DFT results

* rhombohedral LiNbO3 (R3c), As_i defect: r²SCAN net atomic charge of As from Bader analysis, defect charge state -1 -0.01 e
* sinoite (N2OSi2), As_O defect: r²SCAN (remark: this charge state isn't settled) net atomic charge of As from Bader analysis, defect charge state +1 -0.71 e